| compound | symmetry | functional | result |
|---|---|---|---|
| RbLaZnTe3 | Cmcm | r2SCAN+rVV10 | occupied Zn 3d band center relative to the valence band maximum -6.68 eV; Te 5s orbital occupancy per atom 1.8; occupied Te 5s band center relative to the valence band maximum -10.11 eV; Te 5p orbital occupancy per atom 4.8; occupied Te 5p band center relative to the valence band maximum -1.53 eV |
| Eu2Re6S11 | R-3c, #167 | r2SCAN meta-GGA | occupied S 3p band center relative to the valence band maximum -4.41 eV |
| InCrI6 | C2 | r2SCAN+U+rVV10 | occupied I 5p band center relative to the valence band maximum -1.75 eV |
| InCrSn2Cl8 | P-1, #2 | r2SCAN+U+rVV10 | occupied Sn 5s band center relative to the valence band maximum -4.59 eV; Sn 5p orbital occupancy per atom 1.3; Cl 3p orbital occupancy per atom 5.4; occupied Cl 3p band center relative to the valence band maximum -2.67 eV |
| RbTlSe | P21/m | r2SCAN+rVV10 | occupied Se 4p band center relative to the valence band maximum -1.49 eV |
| NaMnNpBr6 | P-31c, #163 | r2SCAN+U | occupied Br 4p band center relative to the valence band maximum -2.41 eV |
| defect chalcopyrite cadmium gallium sulfide | I-4, #82 | r2SCAN meta-GGA | occupied S 3p band center relative to the valence band maximum -1.95 eV |
| monoclinic Cu3SbS3 | - | r2SCAN meta-GGA | occupied S 3p band center relative to the valence band maximum -4.30 eV |
| Cu2ZrSeS2 | C2/m, #12 | r2SCAN meta-GGA | occupied S 3p band center relative to the valence band maximum -4.03 eV |
| Rb4PdP2Se8 | P-1, #2 | r2SCAN+rVV10 | occupied Se 4p band center relative to the valence band maximum -2.04 eV |
| AuGaTe | P21/c, #14 | r2SCAN+rVV10 | occupied Te 5s band center relative to the valence band maximum -11.53 eV; Te 5p orbital occupancy per atom 4.3; occupied Te 5p band center relative to the valence band maximum -3.07 eV |
| CdMnAl4Se8 | P-4, #81 | r2SCAN+rVV10 | occupied Se 4p band center relative to the valence band maximum -2.21 eV |
| RbKNbCl6 | P-31c, #163 | r2SCAN+rVV10 | occupied Cl 3p band center relative to the valence band maximum -3.75 eV |
| K2ThGeTe4 | P2/m, #10 | r2SCAN+rVV10 | occupied Ge 4s band center relative to the valence band maximum -6.47 eV; Ge 4p orbital occupancy per atom 2.0; Te 5s orbital occupancy per atom 1.7; occupied Te 5s band center relative to the valence band maximum -10.13 eV; Te 5p orbital occupancy per atom 4.6; occupied Te 5p band center relative to the valence band maximum -1.59 eV |
| CaPb5Te6 | C2/m, #12 | r2SCAN+rVV10 | occupied Te 5p band center relative to the valence band maximum -1.88 eV |
| Cs2TaBr2Cl4 | I4/mmm, #139 | r2SCAN+rVV10 | occupied Cl 3p band center relative to the valence band maximum -4.67 eV |